First-principles data

harmonic transition-state theory on RPBE//rev-vdW-DF2 gives the reaction of adsorbed Rh(CH$_{2}$CHCH$_{2}$)(CO)$_{2}$ with adsorbed O to give adsorbed Rh(CH$_{2}$CHCH$_{2}$)(CO) and adsorbed CO$_{2}$ on Rh(211) pre-covered with 7.5 O atoms per nm² (in-plane cell area 1.07 nm²) (remark: the layer rearranges into a higher form than its reference, and a lower one may exist; the barrier may be too low, as DFT didn't follow the whole path; DFT didn't follow the whole path; may be too fast, as any rise to the separated fragments isn't counted) a log10 of the forward rate constant in s⁻¹ (200 °C, per site at unit coverages) of -1.0, a log10 of the forward rate constant in s⁻¹ (300 °C, per site at unit coverages) of 1.5 and a log10 of the forward rate constant in s⁻¹ (400 °C, per site at unit coverages) of 3.2.
harmonic transition-state theory on optB88-vdW//rev-vdW-DF2 gives the reaction Ru(EtCp)(dmpd)* → Ru(dmpd)* + (EtCp)* on Ru(10-15) precovered with 5.9 NH per nm² (1.69 nm² cell, dmpd: 2,4-dimethylpentadienyl) (remark: the same calculation in rev-vdW-DF2 missed its lab check on clean surfaces' barriers; the layer rearranges into a higher form than its reference, and a lower one may exist; the barrier may be far too high, as the path may not begin at the reactant's lowest pose; the saddle has no imaginary mode on a rigid slab; the search may have missed a lower arrangement of the layer; may be too fast, as any rise to the separated fragments isn't counted) a log10 of the forward rate constant in s⁻¹ (200 °C) of 8.2, a log10 of the forward rate constant in s⁻¹ (300 °C) of 9.1 and a log10 of the forward rate constant in s⁻¹ (400 °C) of 9.7.
harmonic transition-state theory on rev-vdW-DF2 predicts that the reaction Mo(PF3)6* → Mo(PF3)5* + PF3* on Mo(110) precovered with 6.8 O per nm² (1.75 nm² cell) (remark: this method missed its lab check on clean surfaces' barriers) has a log10 of the forward rate constant in s⁻¹ (200 °C) of -1.4, a log10 of the forward rate constant in s⁻¹ (300 °C) of 1.2, a log10 of the forward rate constant in s⁻¹ (400 °C) of 3.1 and a log10 of the reaction probability per collision from the gas (300 °C, if the layer doesn't block it) of -12.0.
harmonic transition-state theory on r²SCAN+rVV10//rev-vdW-DF2 predicts that the MoCl$_{4}$* + H* → MoCl$_{3}$* + HCl* step on Si-terminated MoSi$_{2}$(112) (tetragonal phase) at 7.3 nm⁻² H precoverage (in-plane cell area 1.24 nm²) (remark: the same calculation in rev-vdW-DF2 missed its lab check on clean surfaces' barriers; the barrier may be too high, as the path starts above the reactants' lowest state; the surface itself rearranges; the layer rearranges into a higher form than its reference, and a lower one may exist; the barrier may be too low, as DFT didn't follow the whole path; only an estimate, as no saddle converged; may be too fast, as any rise to the separated fragments isn't counted) has a log10 of the forward rate constant in s⁻¹ (200 °C, per site at unit coverages) of -5.2, a log10 of the forward rate constant in s⁻¹ (300 °C, per site at unit coverages) of -1.8 and a log10 of the forward rate constant in s⁻¹ (400 °C, per site at unit coverages) of 0.5.